Simulation summary

ordered Sn0.25Si1.25Ge0.5C (P3m1, trigonal); PBEsol; energy of formation 0.31 eV/atom
ordered Sr2Ir2Al0.5Ga0.5Si (I4mm, tetragonal); HISS; volume 23.7 Å³/atom